Simulation summary

Within r²SCAN, trigonal GaAl<sub>3</sub>N<sub>2</sub>P<sub>2</sub> [P3m1] ((11-20) plane strained biaxially by +1.5%, remaining dimensions unchanged) is found to have a strain energy per atom of 6.037 meV per atom and a mean biaxial stress (tension positive) of 4.230 GPa.
HgTcF6 [C2/m] (+3.38% shear strain between [001] and [010]) was studied in r²SCAN+D3(BJ), where its strain energy per atom equals -0.252 meV per atom and its shearing stress equals -0.051 GPa.
Within CHGNet 0.3.0 (machine-learned potential), tetragonal TiRh ((001) plane strained biaxially by +2%, remaining dimensions unchanged) is found to have a strain energy per atom of 12.40 meV per atom and a mean biaxial stress (tension positive) of 5.586 GPa.
orthorhombic GaVO<sub>4</sub> [Cmcm] (uniaxially strained by -1.5% along [100]) was studied in PBEsol, where its strain energy per atom equals 1.664 meV per atom and its σ<sub>uniaxial</sub> (tensile > 0) equals -2.971 GPa.
orthorhombic TiNiSi (+1.2% shear, axes [010] and [001]) was studied in PET-OMat-S (machine-learned potential), where its strain energy per atom equals 0.639 meV per atom and its shearing stress equals 1.302 GPa.
Within r²SCAN+D3(BJ), rhombohedral Al<sub>2</sub>NP [R3m] (ε<sub>biax</sub> = +1.6% in the (10-10) plane) is found to have a strain energy per atom of 6.246 meV per atom and a mean biaxial stress (tension positive) of 4.199 GPa.
In3Al4AsBi6 [R3m] (-0.8% uniaxial strain along [0001]) was studied in PBEsol, where its strain energy per atom equals 0.402 meV per atom and its σ<sub>uniaxial</sub> (tensile > 0) equals -0.487 GPa.
Within r²SCAN, trigonal AgCuF<sub>6</sub> [P312] (+2.4% shear, axes [1-100] and [0001]) is found to have a strain energy per atom of 0.961 meV per atom and a shearing stress of 1.086 GPa.
Within rigid-ion Morse (force field), trigonal Cu<sub>2</sub>FeAlO<sub>4</sub> [P-3m1] ((10-10) plane strained biaxially by +3%, remaining dimensions unchanged) is found to have a strain energy per atom of 27.93 meV per atom and a mean biaxial stress (tension positive) of 12.97 GPa.
rhombohedral InGa<sub>5</sub>B<sub>2</sub>P<sub>8</sub> [R3m] (uniaxially strained by -0.8% along [0001]) was studied in PET-OMAD-S (machine-learned potential), where its strain energy per atom equals 0.610 meV per atom and its σ<sub>uniaxial</sub> (tensile > 0) equals -1.389 GPa.
orthorhombic HfSnO<sub>4</sub> [Pmn2<sub>1</sub>] (under uniaxial strain of +3% in the [001] direction, other dimensions fixed) was studied in PBEsol, where its strain energy per atom equals 8.250 meV per atom and its σ<sub>uniaxial</sub> (tensile > 0) equals 7.214 GPa.
monoclinic AgCu<sub>2</sub>In<sub>5</sub> [Cm] ((001) plane strained biaxially by -2.4%, remaining dimensions unchanged) was studied in r²SCAN, where its strain energy per atom equals 12.10 meV per atom and its mean biaxial stress (tension positive) equals -4.112 GPa.